DFT results

Ca2Pt4AgSb3 [P-4m2] was studied in DFT-LDA, where its theoretical energy gap equals 0.0 eV.
Within r²SCAN+D3(BJ), Sb3Se4 [R-3m] (-1.2% [11-20] uniaxial strain) is found to have a theoretical energy gap of 0.0 eV.
Within hybrid DFT (HSE06), HfTiAsSb [P3m1] (P3m1 chemical order, 25% hetero-pairs) is found to have a theoretical energy gap of 0.0 eV.
Ba4AgAuO6 [Cmcm] (at a pressure of 20 GPa) was studied in B3LYP, where its theoretical energy gap equals 3.1 eV.
Within HISS, Hf3Pt [Pm-3n] is found to have a theoretical energy gap of 0.0 eV.
Within r²SCAN+D4, RbMg4Sb3 [P4/mmm] (-0.5% [001] uniaxial strain) is found to have a theoretical energy gap of 1.1 eV.
Within HSE06@PBE, BaSrO2 [P-6m2] (-1% uniaxial strain along [11-20]) is found to have a theoretical energy gap of 4.3 eV.
Experiment gives unstrained Y2C (R-3m) a band gap of 0 eV (metallic, no gap). Within HSEsol, anti-CdCl2-type Y2C (+5.4% shear deformation between [0001] and [11-20]) is found to have a theoretical energy gap of 0.0 eV.
Within hybrid DFT (HSE06), KNbO3 [Amm2] (at a pressure of 10 GPa) is found to have a theoretical energy gap of 3.2 eV.
Within DD-r²SCANH, Sr2SnBr8 [C2/m] is found to have a theoretical energy gap of 2.9 eV.
In experiments on YC2 (CaC2 type (C11a), body-centred tetragonal, I4/mmm), the band gap is 0 eV (a metal, no gap). Within DFT (PBEsol), YC2 [C2/m] is found to have a theoretical energy gap of 0.0 eV.
Within HSE06+D3(BJ), CH3N3O2Se [P-1] is found to have a theoretical energy gap of 4.9 eV.